Calculated properties

HgPt5Pd2 (No. 139) by MACE-MPA-0 (machine-learned potential) → heat of formation 0.0 eV per atom
SrPdSn2 (Cmcm) by rev-vdW-DF2 (remark: doubtful: it includes the strain energy of another functional's geometry) → heat of formation -0.7 eV per atom
MgNi5 (Cmmm) by SevenNet-0 (machine-learned potential) → heat of formation 0.0 eV per atom
PbSi4C3Ge2 (Imm2) by rev-vdW-DF2 → heat of formation 0.3 eV per atom
Zr2Re2STe7 (P3m1) by HSE06 hybrid DFT (remark: doubtful: it includes the strain energy of another functional's geometry) → heat of formation -0.5 eV per atom
Be3ZnTe3S (No. 44), Cm-ordered, unlike-pair fraction 42% by PET-OMAD-S+D3(BJ) (machine-learned potential) → heat of formation -0.4 eV per atom
LiYbMn2P2 (No. 164) by DFT-LDA (remark: not the ground state; doubtful: differences from other cells or methods may come from unequal k-meshes, smearings or other settings) → heat of formation -0.9 eV per atom
PtAgF6 (No. 148), starting from the P-1 structure by GGA-PBEsol → heat of formation -1.3 eV per atom
ordered Sn0.4Si0.2Ge0.4 (No. 8) by WC (remark: doubtful: it includes the strain energy of another functional's geometry) → heat of formation 0.1 eV per atom
TaMo2S2Se4 (No. 156) by SevenNet-l3i5 (machine-learned potential) (remark: doubtful: it includes the strain energy of another functional's geometry) → heat of formation -0.8 eV per atom
CdPbAs2 (No. 40) by GGA-PBEsol → heat of formation 0.1 eV per atom
Cs3RhF6 (No. 148) by GGA-PBEsol → heat of formation -2.3 eV per atom
Hf2Nb2Ge3 (No. 12) by DFT-LDA (remark: doubtful: it includes the strain energy of another functional's geometry) → heat of formation -0.4 eV per atom
CsLaAs (No. 44) by PET-OMat-S (machine-learned potential) → heat of formation -0.4 eV per atom
AlCu11 (No. 12) by HSE06 hybrid DFT → heat of formation -0.1 eV per atom
C4H8N2O2S (No. 2) by rVV10 → heat of formation -0.2 eV per atom
Ce3LuTe2SeS (No. 6) by GGA-PBEsol → heat of formation -1.6 eV per atom
ordered Mg0.5Cd0.5Pt2Ga (No. 65) by MACE-MPA-0 (machine-learned potential) → heat of formation -0.6 eV per atom
CoPt2Al5 (No. 139) by GGA-PBEsol → heat of formation -0.6 eV per atom
YHI2 (No. 194) by r2SCAN+D3(BJ) → heat of formation -1.6 eV per atom
Ti2FePt9 (No. 123) by r2SCAN meta-GGA (remark: not the ground state) → heat of formation -0.7 eV per atom
La2Pt3ZnSb4 (No. 115) by WC (remark: doubtful: it includes the strain energy of another functional's geometry) → heat of formation -0.7 eV per atom
NiAuAg4 (No. 123) by DFT-LDA (remark: doubtful: it includes the strain energy of another functional's geometry) → heat of formation 0.4 eV per atom
Pb2ZrSnO6 (No. 25) by r2SCAN meta-GGA → heat of formation -2.2 eV per atom